DFT results

With GLLB-SC, we obtain for delafossite ScCuO2 [R-3m] (remark: doubtful) a hole effective mass (harmonic mean over directions) of 4.179 m_0.
With HSE06, we obtain for LuCs3F6 [Fm-3m, cubic] an E_f of -3.40 eV/atom.
Calculations on CaLiSeF [P4/nmm] with WC yield a bulk modulus of 54 GPa.
Calculations on K2NiF4-type Ca2GeO4 [I4/mmm] (+1.5% biaxial strain in the (100) plane) with PBEsol yield a hole effective mass (harmonic mean over directions) of 1.244 m_0, a median photon energy hν for optical transitions of 8.679 eV, an E_strained − E_unstrained of 4.741 meV per atom and an average of the two in-plane principal stresses (tension taken as positive) of 4.554 GPa.